Pb2 Sn1 Y1 [Cmcm] by r²SCAN → shear modulus 26 GPa, Young's modulus 66 GPa